Hf7Co2As2 in Imm2 | r²SCAN | total DOS at the Fermi energy calculated with SOC: 0.67 per eV per atom
LaCo2Si in R-3m | r²SCAN | theoretical band gap: 0.00 eV
Pd$_{3}$PtCu$_{2}$ in Cmmm, orthorhombic | r²SCAN | ε$_{1}$ at 633 nm: -16 | ε″(633 nm): 19
Sr6Nb2O11 in P1 | r²SCAN | cell volume per atom: 15.4 Å^3/atom
ScNbP in Pnma | r²SCAN | nearest-neighbour bond length d(Nb–P): 2.55 Å | nearest-neighbour bond length d(Sc–P): 2.73 Å
Cu2Cd3Br8 in C2/m | r²SCAN with spin–orbit coupling | valence-band spin-splitting energy: 0.00 meV | valence-band linear Rashba/Dresselhaus spin-splitting coefficient: 0.00 eV Å | SOC-induced conduction-band spin splitting: 0.00 meV | conduction-band spin-splitting coefficient α: 0.00 eV Å
Pd$_{3}$Ag$_{4}$Au in Immm, orthorhombic | r²SCAN | C$_{abs}$/V of a small sphere in water (400–700 nm): 24 μm²/μm³ | C$_{abs}$/V of a small sphere in water (700–1350 nm): 5.2 μm²/μm³
CuCN$_{2}$ in Cmcm, orthorhombic | r²SCAN | single-crystal elastic constant C44: 4.0 GPa | single-crystal elastic constant C55: 33.8 GPa | single-crystal elastic constant C66: 17.0 GPa
Sr$_{2}$Pt$_{3}$AlGe$_{4}$ in P$\bar{4}$m2, tetragonal | r²SCAN | avg. Bader charge (Sr): 1.41 e | avg. Bader charge (Pt): -1.22 e | avg. Bader charge (Al): 1.54 e | avg. Bader charge (Ge): -0.17 e
Rb$_{3}$U$_{2}$TiSe$_{6}$ in C2/m, monoclinic | HSE06 | theoretical band gap: 0.12 eV
Ca$_{3}$YNi$_{8}$ in R3m, rhombohedral | r²SCAN | minimum Ni–Ni interatomic distance: 2.50 Å | nearest-neighbour bond length d(Ca–Ni): 2.91 Å | nearest-neighbour bond length d(Y–Ni): 2.93 Å
KLaP$_{2}$S$_{6}$ in P2$_{1}$/c, monoclinic | r²SCAN | main component V$_{zz}$ of the EFG tensor at K: 0.73 ×10²¹ V/m² | potassium electric field gradient (EFG) asymmetry parameter: 0.47 | K quadrupolar coupling constant C$_{Q}$ (absolute value): 1.06 MHz | frequency of the uppermost K NQR line: 0.550 MHz | main component V$_{zz}$ of the EFG tensor at La: 3.73 ×10²¹ V/m² | lanthanum electric field gradient (EFG) asymmetry parameter: 0.35
Ti3VCo4 in P4/mmm | r²SCAN | site-projected magnetic moment of V: 0.74 Bohr magnetons
MnV2TeO7 in P-1 | r²SCAN+U | bulk-to-shear modulus ratio: 1.92 | speed of longitudinal sound waves: 5.01 km s⁻¹ | transverse wave speed c$_{T}$: 2.78 km s⁻¹ | mean sound speed: 3.10 km s⁻¹ | Debye temp.: 391 K | minimum lattice thermal conductivity: 1.1 W m-1 K-1
Ba$_{3}$MgIn$_{2}$ in P4/mmm, tetragonal | r²SCAN | nearest-neighbour bond length d(Ba–In): 3.66 Å | nearest-neighbour bond length d(Ba–Mg): 3.83 Å
CsMnPaSe4 in P21/m | r²SCAN+rVV10 | formation energy relative to the convex hull: 67 meV atom⁻¹ | cohesive energy (E$_{coh}$): 4.50 eV/atom | calculated density: 5.80 g/cm³ | formation enthalpy with spin-orbit coupling: -1.380 eV/atom